Computed values

compound & symmetry & functional & result \\
\hline
Cs2Tl2Te2Se & C2/m, No. 12 & r2SCAN+rVV10 & band centre from the Fermi level (filled shells, Te 5s) -10.62 eV; electrons per atom (filled shells, Te 5p) 4.6; band centre from the Fermi level (filled shells, Te 5p) -1.83 eV; electrons per atom (filled shells, Se 4p) 4.8; band centre from the Fermi level (filled shells, Se 4p) -1.79 eV \\
La4AsTe2S & P2/m, No. 10 & r2SCAN+rVV10 & band centre from the Fermi level (filled shells, As 4p) -2.73 eV; electrons per atom (filled shells, Te 5s) 1.6; band centre from the Fermi level (filled shells, Te 5s) -11.95 eV; electrons per atom (filled shells, Te 5p) 4.4; band centre from the Fermi level (filled shells, Te 5p) -3.64 eV; electrons per atom (filled shells, S 3p) 4.5 \\
BaInGe2S6 & C2/c, No. 15 & r2SCAN+rVV10 & band centre from the Fermi level (filled shells, Ge 4s) -10.53 eV; electrons per atom (filled shells, Ge 4p) 2.1; electrons per atom (filled shells, S 3p) 4.7; band centre from the Fermi level (filled shells, S 3p) -3.82 eV \\
Y8GaAs3Se4 & R-3m, No. 166 & r2SCAN meta-GGA & band centre from the Fermi level (filled shells, As 4s) -11.32 eV; electrons per atom (filled shells, As 4p) 4.0; band centre from the Fermi level (filled shells, As 4p) -3.16 eV; electrons per atom (filled shells, Se 4p) 4.7; band centre from the Fermi level (filled shells, Se 4p) -4.69 eV \\
Sc3Hf5As8 & R-3m, No. 166 & r2SCAN meta-GGA & band centre from the Fermi level (filled shells, As 4p) -4.01 eV \\
Ce5P4S & Immm, No. 71 & r2SCAN meta-GGA & band centre from the Fermi level (filled shells, S 3p) -4.30 eV \\
MgSnBi2 & I-42d, No. 122 & r2SCAN+rVV10 & band centre from the Fermi level (filled shells, Bi 6p) -2.14 eV \\
Cu5Sn2Te7 & C2 & r2SCAN+rVV10 & band centre from the Fermi level (filled shells, Te 5s) -11.68 eV; electrons per atom (filled shells, Te 5p) 4.5; band centre from the Fermi level (filled shells, Te 5p) -3.23 eV \\
La6SbAs3S2 & C2/m, No. 12 & r2SCAN+rVV10 & band centre from the Fermi level (filled shells, S 3p) -4.30 eV \\
La6Bi2Te3Se & C2/m & r2SCAN+rVV10 & band centre from the Fermi level (filled shells, Se 4p) -4.46 eV \\
RbNbNiS3 & P21/m & r2SCAN meta-GGA & band centre from the Fermi level (filled shells, S 3p) -4.19 eV \\
Sn4SbP2 & R-3m, No. 166 & r2SCAN+rVV10 & band centre from the Fermi level (filled shells, Sb 5p) -3.03 eV; electrons per atom (filled shells, P 3p) 3.7; band centre from the Fermi level (filled shells, P 3p) -3.51 eV \\
La3Bi7 & Cmmm, No. 65 & r2SCAN+rVV10 & band centre from the Fermi level (filled shells, Bi 6p) -2.69 eV \\
Y3GeC & Pnma, No. 62 & r2SCAN meta-GGA & band centre from the Fermi level (filled shells, C 2p) -2.03 eV \\
BiCu6Se6 & Pnma, No. 62 & r2SCAN meta-GGA & band centre from the Fermi level (filled shells, Se 4p) -3.74 eV \\
ThPS & P4/nmm & r2SCAN meta-GGA & band centre from the Fermi level (filled shells, S 3p) -4.54 eV \\
AgSn2SbTe4 & P2/m, No. 10 & r2SCAN+rVV10 & band centre from the Fermi level (filled shells, Sb 5s) -9.30 eV; electrons per atom (filled shells, Sb 5p) 2.8; electrons per atom (filled shells, Te 5s) 1.8; band centre from the Fermi level (filled shells, Te 5s) -11.55 eV; electrons per atom (filled shells, Te 5p) 4.3; band centre from the Fermi level (filled shells, Te 5p) -3.12 eV \\
Y8SiTe4S3 & R-3m, No. 166 & r2SCAN+rVV10 & band centre from the Fermi level (filled shells, Te 5p) -4.04 eV; electrons per atom (filled shells, S 3p) 4.6; band centre from the Fermi level (filled shells, S 3p) -5.48 eV \\
CrNbSe4S & P21/m, No. 11 & r2SCAN+rVV10 & band centre from the Fermi level (filled shells, S 3p) -4.15 eV \\
La4SnSeS2 & P2/m, No. 10 & r2SCAN+rVV10 & band centre from the Fermi level (filled shells, Sn 5p) -1.33 eV; electrons per atom (filled shells, Se 4p) 4.5; band centre from the Fermi level (filled shells, Se 4p) -4.00 eV; electrons per atom (filled shells, S 3p) 4.5; band centre from the Fermi level (filled shells, S 3p) -4.44 eV \\
Y4BiAs2Te & P2/m, No. 10 & r2SCAN+rVV10 & band centre from the Fermi level (filled shells, As 4s) -11.27 eV; electrons per atom (filled shells, As 4p) 4.0; band centre from the Fermi level (filled shells, As 4p) -3.22 eV; electrons per atom (filled shells, Te 5s) 1.6; band centre from the Fermi level (filled shells, Te 5s) -12.45 eV; electrons per atom (filled shells, Te 5p) 4.6 \\
LaMn4As12 & Im-3, No. 204 & r2SCAN meta-GGA & band centre from the Fermi level (filled shells, As 4s) -11.29 eV; electrons per atom (filled shells, As 4p) 3.5; band centre from the Fermi level (filled shells, As 4p) -3.73 eV \\
La8SnBi4Te3 & R-3m, No. 166 & r2SCAN+rVV10 & band centre from the Fermi level (filled shells, Sn 5p) -1.32 eV; electrons per atom (filled shells, Bi 6s) 1.6; band centre from the Fermi level (filled shells, Bi 6s) -10.74 eV; electrons per atom (filled shells, Bi 6p) 3.7; band centre from the Fermi level (filled shells, Bi 6p) -2.21 eV; electrons per atom (filled shells, Te 5s) 1.6 \\
CsPb2HgBr8 & P-1, No. 2 & r2SCAN+rVV10 & band centre from the Fermi level (filled shells, Hg 5d) -6.22 eV; electrons per atom (filled shells, Br 4p) 5.4; band centre from the Fermi level (filled shells, Br 4p) -2.11 eV \\
BaLa4S5 & C2/m, No. 12 & r2SCAN+rVV10 & band centre from the Fermi level (filled shells, S 3p) -4.46 eV \\
La6Sb2TeSe3 & C2/m, No. 12 & r2SCAN+rVV10 & band centre from the Fermi level (filled shells, Se 4p) -4.41 eV \\
GaCr2V2Se8 & Imm2, No. 44 & r2SCAN meta-GGA & band centre from the Fermi level (filled shells, V 3d) -1.94 eV; electrons per atom (filled shells, Se 4p) 4.5; band centre from the Fermi level (filled shells, Se 4p) -3.13 eV \\
Y2InC & R-3m, No. 166 & r2SCAN meta-GGA & band centre from the Fermi level (filled shells, C 2p) -1.57 eV \\
Y4GeBiTe2 & P2/m, No. 10 & r2SCAN+rVV10 & band centre from the Fermi level (filled shells, Bi 6s) -11.42 eV; electrons per atom (filled shells, Bi 6p) 3.8; band centre from the Fermi level (filled shells, Bi 6p) -2.80 eV; electrons per atom (filled shells, Te 5s) 1.7; band centre from the Fermi level (filled shells, Te 5s) -12.44 eV; electrons per atom (filled shells, Te 5p) 4.6 \\
Ti2SnS4 & C2/m & r2SCAN meta-GGA & band centre from the Fermi level (filled shells, S 3p) -4.02 eV \\
ScHfTe4 & P2/m, No. 10 & r2SCAN+rVV10 & band centre from the Fermi level (filled shells, Te 5p) -2.01 eV \\
Au3Ga2Te4 & C2/c & r2SCAN+rVV10 & band centre from the Fermi level (filled shells, Te 5s) -11.25 eV; electrons per atom (filled shells, Te 5p) 4.3; band centre from the Fermi level (filled shells, Te 5p) -2.84 eV \\